According to r²SCAN+SOC, hexagonal LuNi5 (P6/mmm) has a calculated E_gap of 0.00 eV.
According to GW (G₀W₀@HSE06), Ga2Al4Sb5P (P3m1) has a strong-absorption onset (α = 10 μm⁻¹) of 2.836 eV, a power reflection coefficient at 589 nm of 31.40 %, an index of refraction at 589 nm of 3.545, a k at 589 nm of 0.113, an index of refraction at 193 nm of 1.213 and a k at 193 nm of 2.862.
At the HSE06 level, cubic Cs2CaPbBr6 (Fm-3m) shows a mean atomic volume of 40.3 Å³ per atom.
At the r2SCAN level, trigonal SrTiP2O8 (P-3m1) shows a me* of 1.20 mₑ.
At the r2SCAN level, rhombohedral Fe6IrAl (R-3m) shows a spin polarisation in the vicinity of the Fermi level of -32.45 %, a VRH shear modulus G of 73.95 GPa, a modulus of elasticity (Hill average) of 194.6 GPa, an elastic stiffness coefficient c11 of 322.2 GPa, an elastic stiffness coefficient c12 of 130.8 GPa and an elastic stiffness coefficient c13 of 85.30 GPa.
According to r²SCAN+rVV10, C5H12S4 (I-4) has a me* of 1.75 mₑ.
At the HSE06+BSE level, monoclinic NaZrPO5 (C2/c) (+2.4% biaxial strain in the (001) plane) shows a 50th-percentile optical transition energy of 8.857 eV.
According to PBEsol, Ba3Sc2Cu2O5S2 (I4/mmm) (+1% biaxial strain in the (110) plane) has an orientationally averaged effective hole mass (harmonic average) of 1.128 mₑ, an elastic strain energy of 1.550 meV/atom and a ⟨σ∥⟩ (tension positive) of 1.709 GPa.
According to r2SCAN, orthorhombic YLu2NbO7 (Cmcm) has a mean atomic volume of 12.7 Å³ per atom.
At the r²SCAN+D3(BJ)+SOC level, triclinic C16H16N2Te4 (P-1) (remark: doubtful) shows a me* of 3.04 mₑ.
At the MS1 level, CrFe5Al2 (I4/mmm) (-2.4% uniaxial strain along [001]) shows a density of electronic states g(E) within roughly 0.2 eV on either side of the Fermi level of 0.385 states/eV per atom, a spin polarisation in the vicinity of the Fermi level of 75.78 % and a maximum local spin moment of 2.497 μ_B.
At the r2SCAN level, tetragonal Pb2RuTaO6 (P4/mmm) (+2% biaxial strain in the (110) plane) shows a mean atomic volume of 13.2 Å³ per atom.